Computed values

| compound | space group | functional | remark | mixing energy relative to KBC and KGaC in the P63/mmc structure [meV per atom] |
|---|---|---|---|---|
| K4Ga3BC4 | Imm2 | HSE06 | doubtful: the cell and its end members may not have kept one structure | 123.2 |